Calculated properties

When ditungsten boride in contact with AlGaN₂ (000-1) is calculated with r2SCAN with HSE06 band edges (remark: this method failed its lab check), the electron Schottky barrier is 1.33 eV and the hole Schottky barrier is 2.86 eV.
We ran r2SCAN with HSE06 band edges on VIr3 on Si(001) (remark: this method failed its lab check) and found that its electron Schottky barrier is 0.71 eV and its hole Schottky barrier is 0.41 eV.
When indium in contact with O-terminated diamond (001) is calculated with r2SCAN with HSE06 band edges (remark: this method failed its lab check), the electron Schottky barrier is 3.43 eV and the hole Schottky barrier is 1.86 eV.
When Mo3Ga on InGaP2(001) is calculated with r2SCAN with HSE06 band edges (remark: this method failed its lab check), the electron Schottky barrier is 0.80 eV and the hole Schottky barrier is 0.93 eV.
When ScPt in contact with CdZnTe₂ (001) is calculated with r2SCAN with HSE06 band edges (remark: this method failed its lab check), the electron Schottky barrier is 0.52 eV and the hole Schottky barrier is 0.96 eV.
We ran r2SCAN+rVV10 with HSE06 band edges on CuAu₃ (100) [Pm-3m] on a titanium dioxide (100) [P4₂/mnm] substrate (remark: this method failed a lab check: a barrier's change between two metals on one substrate) and found that its electron Schottky barrier is 0.46 eV and its hole Schottky barrier is 2.91 eV.
When dysprosium in contact with cadmium selenide (0001) is calculated with r2SCAN with HSE06 band edges (remark: this method failed a lab check: a barrier's change between two contacts on one III–V crystal; this method failed a lab check: a barrier's change between two nitrides or other such compounds on Si or Ge; 4f levels left out), the electron Schottky barrier is -0.71 eV and the hole Schottky barrier is 2.12 eV.
When ScIn3 on N-terminated diamond(001) is calculated with r2SCAN with HSE06 band edges (remark: this method failed its lab check), the electron Schottky barrier is 3.36 eV and the hole Schottky barrier is 1.93 eV.